Computed values

Within r²SCAN with HSE06 band edges, a nickel interstitial (Ni_i) in rhombohedral FOY (at the chemical-potential limit giving the lowest formation energy, Δμ(Ni) = 0 eV (elemental reference)) (remark: a lower state may be missing; an unsure finite-size correction; not checked against measurements) is found to have an E_f(q = +4, E_F = E_VBM) of -3.94 eV and an E_f(q = +3, E_F = E_VBM) of -3.53 eV.
the gas-phase insertion reaction of SiCl2 with Ta(CH3)3Cl2 giving Ta(SiCl3)(CH3)3Cl was studied in ωB97X-D3(BJ), where its Ta···Cl separation in the product after cleavage of this bond equals 3.98 Å, its MBO of the broken Ta–Cl bond in the product equals 0.03, its Ta-Si distance in the product (new bond) equals 2.67 Å, its Mayer bond order of the new Ta-Si bond in the product equals 0.83, its Si-Cl distance in the product (new bond) equals 2.07 Å and its Mayer bond order of the new Si-Cl bond in the product equals 1.13.
A chlorine–boron defect pair (ClC–BSi) in 4H-CSi (4H polytype, charge -1, spin 1/2, on the hexagonal site of C and the quasi-cubic site of Si, about C1 symmetry, nucleus: C with 4 Si at 1.83 to 1.90 Å, 1.83 Å from the atom with the most spin) was studied in r²SCAN on HSE06 geometries (remark: in a test radical the isotropic part was over 25% off the all-electron value), where its A_iso(¹³C) equals 25.9 MHz and its axial component b of the carbon-13 hyperfine tensor (A∥ = a + 2b) equals 2.31 MHz.
Within HISS, an O vacancy near the interface of amorphous HfO2 on amorphous SiO2 (model 2) (1.0 Å into the amorphous HfO2 from interface 1, total charge +2, reaction: H in the O vacancy + H on a nearby anion → the vacancy + H2) (remark: one path at one site in one model; the reactants have a lower arrangement; not checked against measurements) is found to have a forward activation energy of 0.91 eV and a ΔE_rxn of 0.69 eV.